First-principles data

Crystal	Space group	Functional	Result
Li2ReCl6 (lithium rhenium chloride)	R-3	optB86b-vdW	magnetic moment 0.33 μB/atom
Nb-Ru compound NbRu2	Immm	hybrid DFT (HSE06)	density of states within about 0.2 eV of the Fermi level 0.937 states/eV per atom; mean Fermi velocity 4.578 10⁵ m/s